DFT results

[r2SCAN+rVV10] Fe2PtNi (space group I4/mmm) (remark: doubtful: it includes the strain energy of another functional's geometry): formation energy from the elements = -0.23 eV per atom
[MS0] Mg2Hf3ZrIn2 (space group #69) (remark: doubtful: it includes the strain energy of another functional's geometry): formation energy from the elements = -0.16 eV per atom
[HISS+SOC] (11-20) Ca2LaBiO6 surface (space group #148), 6.0 Å film: E_vac − E_CBM = 3.49 eV
[DFT-r2SCAN] Ga2Al4P3As3 (space group #6), Sn(As) defect (site 3 of 3), 1 in 6 (remark: doubtful: the moment doesn't fit the electron count, so bands are partly filled on this k-mesh): net spin magnetisation per cell = 0.554 μB, largest local magnetic moment (spin contribution) = 0.144 μB